Computed values

Within r2SCAN, the (100) surface of triclinic Cs$_3$Al$_3$OSe$_4$S [P-1] is found to have an E$_{surf}$ of 0.1 J/m².
The (110) surface of cubic PtBe$_4$Al [F-43m] was studied in r2SCAN, where its E$_{surf}$ equals 1.6 J/m².
Within r2SCAN, the (103) surface of tetragonal TaWSi$_4$ [P4/mmm] is found to have an E$_{surf}$ of 2.3 J/m².
The (101) surface of monoclinic Ca$_3$LaHfTaO$_9$ [P2$_1$/c] was studied in r2SCAN, where its E$_{surf}$ equals 1.2 J/m².